First-principles data

Experimentally, FeAl2O4 (hercynite, Fd-3m) has a refractive index of 1.835 (at 589 nm). FeAl2O4 [I4_1/amd] was studied in HSE06, on the structure from r2SCAN+U, of the electrons alone, at long wavelengths, where its birefringence magnitude equals 0.045 and its index of refraction equals 1.828.
Within r2SCAN meta-GGA, PaFeSb [F-43m] is found to have a net magnetic moment μ of 0.00 Bohr magnetons per atom.
AgBi4Cu3O4S4 [P-42m] was studied in r2SCAN+rVV10, where its volume equals 16.3 Å³ per atom.
Within DD-r2SCANH with r2SCAN's spin-orbit coupling, Rb8AuIn11 [P6_3/m] is found to have a computed energy gap of 1.06 eV.